Calculated properties

HSE06 hybrid DFT predicts that interstitial H next to substitutional C in diamond-cubic Ge in Fd-3m, cubic (remark: shallow levels aren't counted) has a highest stable charge of 0 e and a lowest stable charge of -1 e.
HSE06 hybrid DFT gives a C-site vacancy next to Si-site P in 3C-SiC (remark: shallow levels aren't counted) a highest stable charge of 3 e and a lowest stable charge of 0 e.